First-principles data

Compound & Symmetry & Case & Functional & Remark & Surface energy [J/m2] \\
\hline
MgHfO3 & R-3 & (10-11) surface, 4.4 Å film & HSEsol & doubtful: it includes the strain energy of another functional's geometry & 0.96 \\